DFT results

compound, functional, remark, adsorption energy referenced to the isolated gas-phase atom (negative if bound) [eV]
single Mo adatom on Cu(111) with Ir in a quarter of its top layer, RPBE, "the same calculation in r2SCAN+rVV10 missed its lab check on metal adatoms; the adatom is metastable, as it's lower once it enters or rearranges the surface; the added element's arrangement is assumed", -3.095